Simulation summary

Within PBEsol+DMFT, HfFeIrAl (No. 216) is found to have a largest lasting moment of a d shell in the paramagnet of 0.097 μB and a largest instantaneous moment of a d shell of 1.617 μB.
Within PBEsol+DMFT, VW2Si3C6 (No. 156) is found to have a largest lasting moment of a d shell in the paramagnet of 0.128 μB, a largest instantaneous moment of a d shell of 1.703 μB and a mass enhancement of the quasiparticles of 1.056.
Within PBEsol+DMFT, Cr4CoRh (No. 216) (SL with (m, n) = (1, 1)) is found to have a largest lasting moment of a d shell in the paramagnet of 0.417 μB, a largest instantaneous moment of a d shell of 1.919 μB and a mass enhancement of the quasiparticles of 1.377.
Within PBEsol+DMFT, CrFeIr2 (No. 25) (SL with (m, n) = (1, 1)) is found to have a largest lasting moment of a d shell in the paramagnet of 0.464 μB, a largest instantaneous moment of a d shell of 2.022 μB and a mass enhancement of the quasiparticles of 1.376.
Pt4CoNi (No. 123) (SL with (m, n) = (1, 1)) was studied in PBEsol+DMFT, where its largest lasting moment of a d shell in the paramagnet equals 1.305 μB, its largest instantaneous moment of a d shell equals 1.792 μB and its mass enhancement of the quasiparticles equals 2.077.
L21 TiFe2Al was studied in PBEsol+DMFT, where its largest lasting moment of a d shell in the paramagnet equals 0.404 μB, its largest instantaneous moment of a d shell equals 1.717 μB and its mass enhancement of the quasiparticles equals 1.497.
Within PBEsol+DMFT, HfTi2AlN (No. 63) is found to have a largest lasting moment of a d shell in the paramagnet of 0.118 μB, a largest instantaneous moment of a d shell of 1.586 μB and a mass enhancement of the quasiparticles of 1.144.
Hf2CrZn (No. 123) was studied in PBEsol+DMFT, where its largest lasting moment of a d shell in the paramagnet equals 0.650 μB, its largest instantaneous moment of a d shell equals 2.015 μB and its mass enhancement of the quasiparticles equals 1.336.
Within PBEsol+DMFT, MnFeCo2Ge2 (No. 26) (SL with (m, n) = (1, 1)) is found to have a largest lasting moment of a d shell in the paramagnet of 3.246 μB and a largest instantaneous moment of a d shell of 3.459 μB.
Within PBEsol+DMFT, Fe3Co2Ir2Cu (No. 99) (SL with (m, n) = (1, 1)) is found to have a largest lasting moment of a d shell in the paramagnet of 2.450 μB and a largest instantaneous moment of a d shell of 2.710 μB.
Within PBEsol+DMFT, Ni6SnSb (No. 225) (SL with (m, n) = (1, 1)) is found to have a largest lasting moment of a d shell in the paramagnet of 0.070 μB, a largest instantaneous moment of a d shell of 0.983 μB and a mass enhancement of the quasiparticles of 1.457.
Within PBEsol+DMFT, Au4TiCu (C2/m) (2 + 2 superlattice) is found to have a largest lasting moment of a d shell in the paramagnet of 0.299 μB, a largest instantaneous moment of a d shell of 1.675 μB and a mass enhancement of the quasiparticles of 1.210.
Within PBEsol+DMFT, MnFeW2P4 (P-3m1) (1 + 1 superlattice) is found to have a largest lasting moment of a d shell in the paramagnet of 1.421 μB, a largest instantaneous moment of a d shell of 2.292 μB and a mass enhancement of the quasiparticles of 2.475.
CoNi3Se2S2 (No. 35) (SL with (m, n) = (1, 1)) was studied in PBEsol+DMFT, where its largest lasting moment of a d shell in the paramagnet equals 0.435 μB, its largest instantaneous moment of a d shell equals 1.548 μB and its mass enhancement of the quasiparticles equals 1.441.
Within PBEsol+DMFT, Zr4MnFe3 (No. 123) is found to have a largest lasting moment of a d shell in the paramagnet of 0.510 μB, a largest instantaneous moment of a d shell of 1.920 μB and a mass enhancement of the quasiparticles of 1.455.
WMoAsPBr2 (No. 156) (SL with (m, n) = (1, 1)) was studied in PBEsol+DMFT, where its largest lasting moment of a d shell in the paramagnet equals 0.000 μB and its largest instantaneous moment of a d shell equals 1.717 μB.
Within PBEsol+DMFT, ScNiZn (No. 74) is found to have a largest lasting moment of a d shell in the paramagnet of 0.047 μB, a largest instantaneous moment of a d shell of 0.996 μB and a mass enhancement of the quasiparticles of 1.129.
Within PBEsol+DMFT, Zr2Sc2Co3Ga (P4mm) (2 + 2 superlattice) is found to have a largest lasting moment of a d shell in the paramagnet of 0.597 μB, a largest instantaneous moment of a d shell of 1.509 μB and a mass enhancement of the quasiparticles of 1.700.
Within PBEsol+DMFT, Hf2MnNi2 (Immm) is found to have a largest lasting moment of a d shell in the paramagnet of 2.999 μB and a largest instantaneous moment of a d shell of 3.277 μB.
rutile-type CoF2 was studied in PBEsol+DMFT, where its largest lasting moment of a d shell in the paramagnet equals 2.931 μB and its largest instantaneous moment of a d shell equals 2.943 μB.
Within PBEsol+DMFT, beta-NiMn is found to have a largest lasting moment of a d shell in the paramagnet of 3.535 μB and a largest instantaneous moment of a d shell of 3.685 μB.
Within PBEsol+DMFT, Hf3Nb3Si2 (No. 148) (SL with (m, n) = (2, 2)) is found to have a largest lasting moment of a d shell in the paramagnet of 0.129 μB, a largest instantaneous moment of a d shell of 1.730 μB and a mass enhancement of the quasiparticles of 1.054.
Within PBEsol+DMFT, MgNbFeCo (No. 123) (SL with (m, n) = (2, 2)) is found to have a largest lasting moment of a d shell in the paramagnet of 0.202 μB, a largest instantaneous moment of a d shell of 1.747 μB and a mass enhancement of the quasiparticles of 1.426.
Within PBEsol+DMFT, an atomically thin sheet of Mn2Ga2Se5 (bilayer, parallel stacking, Se over Ga) is found to have a largest lasting moment of a d shell in the paramagnet of 4.481 μB and a largest instantaneous moment of a d shell of 4.526 μB.